Simulation summary

Calculations on the Sn–N complex (SnSi–NO) in quartz (silica) in P3221 (charge 0, spin 1/2, about C1 symmetry, nucleus: O with 2 Si at 1.61 to 1.62 Å, 2.65 Å from the atom with the most spin) with HSE06 yield an isotropic ¹⁷O hyperfine coupling a of -4.05 MHz, an axial ¹⁷O hyperfine coupling b (A∥ = a + 2b) of -7.45 MHz, a quadrupole coupling eQVzz/h of ¹⁷O of -5.22 MHz, a field-gradient asymmetry η of 0.36, a net spin on the atom (in its Voronoi cell) of 0.039 electrons and a net s spin on the atom (in its PAW sphere) of 0.001 electrons.
With r²SCAN on HSE06 geometries, we obtain for Ni substituting for Hf (NiHf) in baddeleyite-type hafnium oxide (charge -1, spin 1/2, about C1 symmetry, nucleus: O with 1 Ni at 1.86 Å and 2 Hf at 2.06 to 2.11 Å, 1.86 Å from the atom with the most spin) (remark: the ground state is unsure; in a test radical the isotropic part was over 25% off the all-electron value) an isotropic ¹⁷O hyperfine coupling a of -2.35 MHz and an axial ¹⁷O hyperfine coupling b (A∥ = a + 2b) of 5.19 MHz.